Computed values

1. zinc blende indium monophosphide, P_i, total magnetic moment 0 μB for q = +3 and 1 μB for q = +2: DD-r2SCAN (remark: one charge is never the lowest (negative U); such values missed their lab check) vertical emission energy for radiative electron capture at charge state +3 0.51 eV, vertical valence-band-to-defect transition energy, initial charge +3 0.97 eV